At the LDA level, SnSiO₄ [Cmmm] shows a static relative permittivity of 12.2.
According to GGA-PBEsol, HfSn₂SiO₈ [Cmmm] has a static relative permittivity of 21.5.